First-principles data

According to DFT-PBEsol, Ta diffusion along the coincidence interface of Rh(111) with Ti-terminated TiN(111) (matched at 16:13 surface cells, rotated by 13.9°, TiN strained by -0.4% and -0.4%) (remark: the same calculation in r2SCAN missed its lab check; an idealized interface; metastable, as the host can rebuild around the defect) has a Ta_Rh–V_Rh pair migration barrier along [-101] of 2.01 eV and a Ta_Rh–V_Rh pair migration barrier along [1-21] of 2.01 eV.